Crystal, Space group, System, Method, Remark, Result
Ga3AlAs2Sb2, Pmm2, -0.8% biaxial strain in the (100) plane, PBEsol, -, energy relative to the unstrained structure 1.308 meV per atom; mean biaxial stress (tension positive) -1.030 GPa
Ca6Se3TeS2, C2/m, -, PBEsol, -, volume per atom 25.3 Å³/atom
trigonal In3Al3Sb2As4, P3m1, under 3 GPa, r2SCAN, -, volume per atom 26.5 Å³/atom
monoclinic MgCd3S3Se, Cm, -, PBEsol, -, electron band mass 0.14 m_0
AlSiCN, P3m1, -, r2SCAN, -, wavenumber of the lowest-lying optical phonon at the Brillouin zone centre (negative if imaginary) 258.3 cm^-1; Tr(κL)/3 at 300 K 303.8 W/mK; in-plane (⊥ c) lattice thermal conductivity at 300 K 336.9 W/mK; κL along the c axis at 300 K 237.5 W/mK; mean κ_lat of the monoisotopic crystal at T = 300 K 313.5 W/mK
tetragonal LaTi2Ga4, I4/mmm, -, r2SCAN, -, DOS near EF (about ±0.2 eV) 0.768 states/eV per atom
monoclinic Ag2Al, P21/m, -, PBEsol, -, volume per atom 16.2 Å³/atom
trigonal Al2NP, P3m1, under 4.5 GPa, MACE-MPA-0 (machine-learned potential), -, volume per atom 14.7 Å³/atom
trigonal Ti2S3Te, P3m1, -, HSE06, -, calculated bandgap 0.00 eV
tetragonal CaMgSi2Al, I-4m2, -, HSE06, doubtful: it includes the strain energy of another functional's geometry, enthalpy of formation -0.26 eV/atom
Mg3ZnS2Te2, Pmm2, -, evGW0@r2SCAN, -, calculated Eg (direct) 3.467 eV
tetragonal MgZn2S3, P-4m2, -, PBEsol, without LO-TO splitting, top zone-centre optical mode 407 cm^-1